Computed values

Crystal	Symmetry	Case	Theory	Result	measured
Co3Sn3Si	Cm	+2% biaxial strain in the (001) plane	DFT (PBEsol)	mean density of states in a window of roughly ±0.2 eV centred on E_F 0.622 states/eV per atom; energy difference ΔE with respect to the unstrained lattice 6.262 meV per atom; average in-plane normal stress (+ tensile, − compressive) 2.951 GPa	-
ordered GaP0.25As0.5Sb0.25	Pm, monoclinic	(100) biaxial strain, ε = -1%	PET-OMat-S (machine-learned potential)	mean atomic volume 24 A^3/atom	-
PtZrS4	P2/m, monoclinic	(100) biaxial strain, ε = +1.5%	r2SCAN+D3(BJ)	directionally averaged hole effective mass (harmonic mean) 0.693 m0; energy difference ΔE with respect to the unstrained lattice 4.084 meV per atom; average in-plane normal stress (+ tensile, − compressive) 2.152 GPa	-
Ga2S2Te	I4/mmm, tetragonal	-	DFT (PBE)	mean density of states in a window of roughly ±0.2 eV centred on E_F 0.699 states/eV per atom	-
HfGeO4	Pmn21	at 20 GPa	DFT (PBE)	calculated band gap E_g 2.7 eV	-
IrCo5	Cmmm	-3% uniaxial strain along [100]	DFT (PBEsol)	unit cell dimension a 3.440 Å; cell parameter along the b axis 10.64 Å; cell length c 3.595 Å; density 12.29 g/cc; average nearest-neighbor distance 2.434 Å; shortest center-to-vertex distance in the Co coordination polyhedron 2.399 Å	-
BaLi4N2	I4_1/amd, tetragonal	-	LAK	calculated band gap E_g 1.2 eV	-
La2YLuO6	Pm	-3.6% uniaxial strain along [010]	DFT (PBE)	energy difference ΔE with respect to the unstrained lattice 0.810 meV per atom; uniaxial tensile stress (negative in compression) -0.428 GPa	-
Al4HgNiMn2	Pmmm, orthorhombic	in the unit cell of Mn2NiZnAl4	r2SCAN meta-GGA	net spin moment 0.7 μB per atom	-
nickel	Im-3m, cubic	-	DFT (PBE)	net spin moment 0.6 μB per atom	Ni (bcc, Im-3m): saturation moment per atom = 0.52 μB (film, grown on GaAs(100), thickness up to 3.5 nm)
GeSi3C3Sn	Pmm2, orthorhombic	-	DFT (PBE)	longest Si–X distance (X = first-shell neighbor) 1.928 Å	-
ZrTaHfN3	P3m1, trigonal	-	DFT (PBEsol)	density 12.21 g/cc; average nearest-neighbor distance 2.217 Å; unit cell dimension a 3.165 Å; cell length c 7.723 Å; mean Zr-site bond distance (CN = 6) 2.276 Å	-
SrCaNi4As4	C2/m	-	DFT (PBEsol)	mean atomic volume 17 A^3/atom	-
MnLa2SiO6	P4/mmm, tetragonal	-	DFT (PBE)	mean density of states in a window of roughly ±0.2 eV centred on E_F 0.213 states/eV per atom; spin polarisation near the Fermi level -67.64 %; largest atomic spin magnetic moment 2.637 Bohr magnetons	-
InScSi2O7	C2/c, monoclinic	-	SevenNet-0 (machine-learned potential)	compression modulus 150 GPa	-
NiAs-type niobium monosulfide	-	-	r2SCAN meta-GGA	unit cell dimension a 3.295 Å; cell length c 6.626 Å; density 6.663 g/cc; average nearest-neighbor distance 2.522 Å; shortest center-to-vertex distance in the Nb coordination polyhedron 2.522 Å; longest Nb–X distance (X = first-shell neighbor) 2.522 Å	a = 3.32, c = 6.46 Å (NiAs type, with excess S, X-ray powder diffraction)